At the HSE06 with spin-orbit coupling where it matters, over all directions level, rock-salt SrO in Fm-3m shows an electron effective mass of 0.52 m_0. As measured, it has an electron mass of 0.77 m_e (polaron, Hall mobility).
According to r2SCAN+rVV10, the (11-20) surface of SrAl5 in P6/mmm has a specific surface energy of 1.0 J m-2.
At the r2SCAN level, the neutral v_O defect in NaTa3O8 in Ibam shows a change in total cell magnetization due to one vacancy of 0.00 μ_B.
According to r2SCAN+U, scaled to measurement, CaZrGeO5 in P-1 has a r²SCAN+U emission energy Eem of Mn²⁺ of 1.98 eV.